{"formula": "Mg4Pd5Sn", "sg": "P4/mmm", "xc": "r²SCAN", "imaginary part of the interband dielectric function at 0.5 eV": 71, "imaginary part of the interband dielectric function at 0.75 eV": 34, "imaginary part of the interband dielectric function at 1 eV": 19, "imaginary part of the interband dielectric function at 1.25 eV": 11, "imaginary part of the interband dielectric function at 1.5 eV": 7.5, "imaginary part of the interband dielectric function at 2 eV": 6.6}